Task: estimate the GGA-PBE result for AlInB4N6 (space group Cm).
Answer: reciprocal of the direction-averaged inverse hole effective mass 1.232 m0 and mixing enthalpy with respect to Cm AlB2N3 and Cm InB2N3 21.63 meV atom⁻¹

Task: estimate the optB88-vdW result for Ti3F6Br4Cl2 (space group C2/m).
Answer: reciprocal of the direction-averaged inverse hole effective mass 1.420 m0

Q: What does GGA-PBE give for Mg3Cd3Te5S (space group P31m)?
A: The reciprocal of the direction-averaged inverse hole effective mass is 0.294 m0 and the mixing enthalpy with respect to P3m1 MgCdS2 and P3m1 MgCdTe2 is 1.847 meV atom⁻¹.

Task: estimate the LDA result for an ultrathin sheet of 4H-cadmium iodide (layer count 1).
Answer: reciprocal of the direction-averaged inverse hole effective mass 0.651 m0

Q: What does r²SCAN give for Ge2PBr (space group Pmn21)?
A: The reciprocal of the direction-averaged inverse hole effective mass is 0.414 m0.

Q: What does GGA-PBEsol give for Al2InB3SbAs5 (space group Cm) (remark: doubtful: the gap is so narrow that the bands may be inverted)?
A: The reciprocal of the direction-averaged inverse hole effective mass is 0.188 m0.

Task: estimate the vdW-DF-C09 result for WMoO6 (space group Pm) (remark: doubtful).
Answer: reciprocal of the direction-averaged inverse hole effective mass 1.685 m0

Q: What does PBE+D3(BJ) give for YBi2SbS6 (space group Cm)?
A: The reciprocal of the direction-averaged inverse hole effective mass is 0.930 m0.

Q: What does GLLB-SC give for PbHgSe2 (space group R3m)?
A: The reciprocal of the direction-averaged inverse hole effective mass is 1.089 m0.

Q: What does PW91 give for TiSiC2 (space group R3m)?
A: The reciprocal of the direction-averaged inverse hole effective mass is 1.412 m0.

Q: What does mBJ give for Cs4GaB3Se12 (space group P1)?
A: The reciprocal of the direction-averaged inverse hole effective mass is 2.262 m0.

Task: estimate the GGA-PBEsol result for ScLa2FeO6 (space group R-3) (remark: not the ground state).
Answer: reciprocal of the direction-averaged inverse hole effective mass 1.113 m0 and highest Gamma-point phonon wavenumber of the calculated cell 678.6 cm^-1